In2Ga2BAs5 (I-4m2), +4.5% uniaxial strain along [110] / hybrid DFT (HSE06) / calculated smallest direct gap: 0.348 eV